Calculated properties

| Crystal | Space group | Case | Method | Remark | Result | measured |
|---|---|---|---|---|---|---|
| SrCaSn₂O₆ | No. 123 | - | PBEsol+D3 | - | electron effective mass 0.22 m_e | - |
| GaVO₄ | No. 12 | - | SCAN | doubtful: it includes the strain energy of another functional's geometry | formation energy -2.33 eV/atom | - |
| Sc₃CoAg₂ | No. 123 | +0.75% biaxial strain in the (001) plane | GGA-PBEsol | doubtful | energy relative to the unstrained cell 0.811 meV/atom | - |
| CaMn₂O₅ | No. 59 | - | GGA-PBEsol | - | largest spin moment on one atom 2.145 μB | - |
| HgZnSTe | R3m | - | vdW-DF2 | without LO-TO splitting | highest zone-center phonon 249 cm-1 | - |
| Zr₄IrPdP₂ | No. 6 | - | SCAN | - | density of states within about 0.2 eV of the Fermi level 0.557 states/eV per atom | - |
| Rb₂TeSeS₄ | No. 1 | +1.2% uniaxial strain along [001] | r²SCAN | doubtful | hole mass (harmonic mean over directions) 1.372 m_e | - |
| L12 NbRu3 | Pm-3m | - | vdW-DF | - | density of states within about 0.2 eV of the Fermi level 1.137 states/eV per atom; mean Fermi velocity 4.782 10⁵ m/s | - |
| Co₂Ga₂Ge | No. 164 | +1% biaxial strain in the (0001) plane | r²SCAN | - | volume 13.5 Å³/atom | - |
| ZnRhF₆ | No. 143 | - | LDA | doubtful: it includes the strain energy of another functional's geometry | energy relative to the R-3 order 48.04 meV/atom | - |
| Hf₄N | No. 64 | at 10 GPa | r²SCAN | - | longest distance from N to its first shell of neighbours 2.198 Å; change in volume -6.086 % | - |
| C₄H₁₂Pb | No. 62 | - | HSE06+D3(BJ) | - | calculated band gap 5.32 eV | - |
| Lu₃InC | No. 221 | +0.8% biaxial strain in the (110) plane | BLYP | - | density of states within about 0.2 eV of the Fermi level 0.146 states/eV per atom; energy relative to the unstrained cell 1.651 meV/atom; mean in-plane stress, positive in tension 1.422 GPa | - |
| Mg4PdHg2 | R-3m | - | r²SCAN | - | bulk modulus 60 GPa | - |
| Zn₂SiO₄ | No. 122 | - | MS0 | doubtful: it includes the strain energy of another functional's geometry | formation energy -2.12 eV/atom | Zn2SiO4 (R-3): formation enthalpy -1636.7 kJ/mol (298 K) |
| alpha-SeO₂ | - | - | B3LYP | - | onset of strong absorption (10 per μm) 5.762 eV; reflectance at 589 nm 10.86 %; refractive index at 589 nm 1.983; extinction coefficient at 589 nm 0.000; refractive index at 193 nm 2.878; extinction coefficient at 193 nm 0.853 | refractive index 1.76 (at 589 nm) |